DFT results

With r²SCAN, we obtain for CaPd2F6 in C2/c a conduction-band density-of-states effective mass of 5.7 m_0, an effective density of states for electrons at T = 300 K of 3.4e+20 cm⁻³, an energy difference between the first and second conduction bands of 0.03 eV, a valence-band hole effective mass of 2.4 m_0, a hole DOS effective mass of 5.2 m_0 and a N_V (300 K) of 2.9e+20 cm⁻³.
With r2SCAN+rVV10, we obtain for Cs2KAlP2 in Ibam, No. 72 a conduction-band density-of-states effective mass of 0.40 m_0, an effective density of states for electrons at T = 300 K of 6.4e+18 cm⁻³, an energy difference between the first and second conduction bands of 0.00 eV, a valence-band hole effective mass of 1.1 m_0, a hole DOS effective mass of 1.8 m_0 and a N_V (300 K) of 6e+19 cm⁻³.